Within HSE06 on r2SCAN geometries, a hydroxyl's O at interstitial H (charge +1) in low-density a-InGaZnO4 (ρ = 5.53 g/cm³) (remark: such values missed their lab check; a learned potential made the glass; some sites aren't minima in HSE06; some sites include a lasting rearrangement of the glass) is found to have a size of the quadrupole coupling C_Q of ¹⁷O (mean over 32 sites) of 5.98 MHz, a size of the quadrupole coupling C_Q of ¹⁷O (lowest of 32 sites) of 3.24 MHz, a size of the quadrupole coupling C_Q of ¹⁷O (highest of 32 sites) of 7.48 MHz, a scatter (1σ) of the size of the quadrupole coupling C_Q of ¹⁷O (over 32 sites) of 0.98 MHz, a size of the quadrupole coupling C_Q of ¹⁷O (mean over the 5 sites where it's bonded to 1 Ga and 2 Zn) of 6.07 MHz and a size of the quadrupole coupling C_Q of ¹⁷O (mean over the 4 sites where it's bonded to 2 In) of 6.37 MHz.
The O atom (of those within 4 Å) whose 1s level changes most at an O vacancy (charge 0) in amorphous 3:1:1 indium-gallium-zinc oxide was studied in r²SCAN (remark: such values missed their lab check; a learned potential made the glass; some sites may ionize in a larger cell; some sites include a lasting rearrangement of the glass), where its size of the quadrupole coupling C_Q of ¹⁷O (mean over 16 sites) equals 3.05 MHz, its size of the quadrupole coupling C_Q of ¹⁷O (lowest of 16 sites) equals 1.00 MHz, its size of the quadrupole coupling C_Q of ¹⁷O (highest of 16 sites) equals 5.28 MHz, its scatter (1σ) of the size of the quadrupole coupling C_Q of ¹⁷O (over 16 sites) equals 1.41 MHz, its size of the quadrupole coupling C_Q of ¹⁷O (mean over the 3 sites where it's bonded to 3 In) equals 4.84 MHz and its size of the quadrupole coupling C_Q of ¹⁷O (mean over the 3 sites where it's bonded to 3 In and 1 Ga) equals 2.40 MHz.
A hydroxyl's O at interstitial H (charge +1) in amorphous In-Zn oxide (In:Zn = 1:1) was studied in LAK on r2SCAN geometries (remark: such values missed their lab check; a learned potential made the glass; some sites aren't minima in HSE06; most sites include a lasting rearrangement of the glass), where its size of the quadrupole coupling C_Q of ¹⁷O (mean over 15 sites) equals 4.79 MHz, its size of the quadrupole coupling C_Q of ¹⁷O (lowest of 15 sites) equals 2.12 MHz, its size of the quadrupole coupling C_Q of ¹⁷O (highest of 15 sites) equals 7.21 MHz, its scatter (1σ) of the size of the quadrupole coupling C_Q of ¹⁷O (over 15 sites) equals 1.53 MHz, its size of the quadrupole coupling C_Q of ¹⁷O (mean over the 5 sites where it's bonded to 2 In and 1 Zn) equals 4.37 MHz and its size of the quadrupole coupling C_Q of ¹⁷O (mean over the 4 sites where it's bonded to 3 In) equals 5.06 MHz.
A hydroxyl's O at interstitial H (charge +1) in amorphous In-Ga oxide (In:Ga = 1:1) was studied in LAK on r2SCAN geometries (remark: such values missed their lab check; a learned potential made the glass; some sites include a lasting rearrangement of the glass), where its size of the quadrupole coupling C_Q of ¹⁷O (mean over 16 sites) equals 5.71 MHz, its size of the quadrupole coupling C_Q of ¹⁷O (lowest of 16 sites) equals 3.71 MHz, its size of the quadrupole coupling C_Q of ¹⁷O (highest of 16 sites) equals 6.98 MHz, its scatter (1σ) of the size of the quadrupole coupling C_Q of ¹⁷O (over 16 sites) equals 0.82 MHz, its size of the quadrupole coupling C_Q of ¹⁷O (mean over the 3 sites where it's bonded to 2 In) equals 5.75 MHz and its size of the quadrupole coupling C_Q of ¹⁷O (mean over the 5 sites where it's bonded to 2 In and 1 Ga) equals 5.93 MHz.
Within r²SCAN, the O atom (of those within 4 Å) whose 1s level changes most at an O vacancy (charge +2) in amorphous InZnO_x (In/Zn = 1/3) (remark: such values missed their lab check; a learned potential made the glass; some sites include a lasting rearrangement of the glass) is found to have a size of the quadrupole coupling C_Q of ¹⁷O (mean over the 3 sites where it's bonded to 4 Zn) of 3.36 MHz.